Q: What does r2SCAN+rVV10+SOC give for an Al atom occupying a Ge lattice site in Ni₂ZrGe₂ (I4/mmm) (substituted fraction x = 1/10) (remark: doubtful: it includes the strain energy of another functional's geometry)?
A: The substitution energy is 0.20 eV.

Q: What does PBEsol give for In substituting for Ga in Mg2Ir5GaB2 (P4/mbm) (1 in 4)?
A: The substitution energy is 1.42 eV.

Task: estimate the MACE-MPA-0+D3(BJ) (machine-learned potential) result for As substituting for S (5-fold site) in Na2GeS3 (P21/c) (1 in 12).
Answer: substitution energy 2.28 eV

Task: estimate the PET-OMAD-S (machine-learned potential) result for Ga substituting for Pd in Cs2PdTe2 (Pbam) (1 in 8).
Answer: substitution energy 0.68 eV

Task: estimate the r2SCAN+rVV10 result for a Cd atom occupying a Cu lattice site in Hf₃Cu₂Zn₃ (P6̄2m) (substituted fraction x = 1/6).
Answer: substitution energy 1.08 eV

Q: What does rev-vdW-DF2 give for a Zn atom occupying an Ag lattice site in Ag₂HgSe₂ (P1̄) (substituted fraction x = 1/14) (remark: doubtful: it includes the strain energy of another functional's geometry)?
A: The substitution energy is 0.04 eV.

Task: estimate the PET-OMat-S (machine-learned potential) result for a Zn atom occupying a Ga lattice site in BaPd₃Ga₄ (P4/mmm) (substituted fraction x = 1/16).
Answer: substitution energy 0.33 eV

Task: estimate the PBEsol result for a Ga atom occupying an Au lattice site in Ba₂AuZn₃ (Fmmm) (substituted fraction x = 1/4) (remark: doubtful).
Answer: substitution energy 0.56 eV

Task: estimate the r2SCAN result for a Mg atom occupying a Sr lattice site in BaSrPtZn (R3m) (substituted fraction x = 1/7).
Answer: substitution energy 0.79 eV

Q: What does PET-MAD-S 1.6 (machine-learned potential) give for a Sn atom occupying a Tl lattice site in Li₃Tl (Fm3̄m) (substituted fraction x = 1/8)?
A: The substitution energy is -0.71 eV.

Task: estimate the MACE-MPA-0 (machine-learned potential) result for Au substituting for Pd in YScPd (Pnma) (1 in 8).
Answer: substitution energy -0.01 eV

Task: estimate the MACE-MPA-0 (machine-learned potential) result for a Mg atom occupying a Pt lattice site (site 3 of 3) in PtS (P4₂/m) (substituted fraction x = 1/16).
Answer: substitution energy -1.62 eV

Task: estimate the r2SCAN result for a Sc atom occupying a Ta lattice site in TaCo₂Cu (Fm3̄m) (substituted fraction x = 1/8) (remark: doubtful: it includes the strain energy of another functional's geometry).
Answer: substitution energy 0.34 eV

Task: estimate the mBEEF result for a Ca atom occupying a Pd lattice site in 1T-PdTe₂ (substituted fraction x = 1/9) (remark: doubtful: it includes the strain energy of another functional's geometry).
Answer: substitution energy 0.20 eV

Q: What does PBEsol give for a N atom occupying an O lattice site (site 2 of 2) in LiC₂HO₂ (P1̄) (substituted fraction x = 1/16) (remark: doubtful: the cell isn't fully relaxed)?
A: The substitution energy is 4.45 eV.

Task: estimate the r2SCAN-L result for a Te atom occupying a S lattice site (site 1 of 3) in Cd₅Zn₃S₃Se₅ (P3m1) (substituted fraction x = 1/9) (remark: doubtful: it includes the strain energy of another functional's geometry).
Answer: substitution energy 0.35 eV

Q: What does MACE-MPA-0 (machine-learned potential) give for Te substituting for S (next to 1 Cu, 1 Mn and 2 Zr) in CuMnZrS4 (Imma) (1 in 16)?
A: The substitution energy is 1.20 eV.

Task: estimate the PBEsol result for Pb substituting for Mo (site 2 of 3) in Nb9Mo7 (Pm-3m) (1 in 14).
Answer: substitution energy 1.40 eV

Task: estimate the r2SCAN result for a Ga atom occupying a Sn lattice site in Cd₂SnSiAs₄ (I4̄) (substituted fraction x = 1/4).
Answer: substitution energy 0.14 eV

Task: estimate the optB86b-vdW result for Ta substituting for V in VW2GeSi5 (I4mm) (1 in 4) (remark: doubtful: it includes the strain energy of another functional's geometry).
Answer: substitution energy 0.16 eV

Task: estimate the mBEEF result for a Cd atom occupying an Al lattice site in AlSnO₃ (P3̄1m) (substituted fraction x = 1/6) (remark: doubtful: it includes the strain energy of another functional's geometry).
Answer: substitution energy 8.35 eV

Task: estimate the HSE06 result for a Ge atom occupying a Sb lattice site (site 2 of 2) in In₄Sb₃Se (I4̄2m) (substituted fraction x = 1/12).
Answer: substitution energy -0.25 eV

Q: What does r2SCAN give for an As atom occupying a Te lattice site (2-fold site) in a sheet of GeTe (substituted fraction x = 1/16) (remark: doubtful: it includes the strain energy of another functional's geometry)?
A: The substitution energy is 0.89 eV.

Task: estimate the PBEsol result for a Ge atom occupying an Al lattice site in In₅Al (Fmmm) (substituted fraction x = 1/4) (remark: doubtful: the cells may differ in a second way, such as a distortion that only some of them made, so their differences needn't come from the stated change).
Answer: substitution energy 0.07 eV

Task: estimate the PET-OMAD-S (machine-learned potential) result for a Pd atom occupying a Si lattice site in tetragonal YSi₂ (substituted fraction x = 1/20).
Answer: substitution energy -2.35 eV

Q: What does PBEsol give for Mo substituting for W in WAl5 (P6322) (1 in 6)?
A: The substitution energy is -0.49 eV.

Task: estimate the optPBE-vdW result for an Au atom occupying an Ag lattice site in Sr₂YAg₂ (P4/mbm) (substituted fraction x = 1/12) (remark: doubtful: it includes the strain energy of another functional's geometry).
Answer: substitution energy -1.13 eV

Task: estimate the r2SCAN+D3(BJ) result for a Ti atom occupying a Pd lattice site (site 2 of 2) in α-NbPd₃ (substituted fraction x = 1/27).
Answer: substitution energy 0.76 eV

Task: estimate the PET-OMAD-S (machine-learned potential) result for a Si atom occupying an Al lattice site in ZrCu₄Al (F4̄3m) (substituted fraction x = 1/4).
Answer: substitution energy 0.79 eV

Q: What does r2SCAN+rVV10 give for Mn substituting for Sn in L12 Pd3Sn (Pm-3m) (1 in 8)?
A: The substitution energy is 0.77 eV.

Task: estimate the rev-vdW-DF2 result for a S atom occupying a C lattice site (next to 6 V) in NbVC (P3m1) (substituted fraction x = 1/12) (remark: doubtful: it includes the strain energy of another functional's geometry).
Answer: substitution energy -0.13 eV

Q: What does SOGGA11 give for an Ag atom occupying an In lattice site in chalcopyrite CuInS₂ (I4̄2d) (substituted fraction x = 1/8) (remark: doubtful: it includes the strain energy of another functional's geometry)?
A: The substitution energy is 1.48 eV.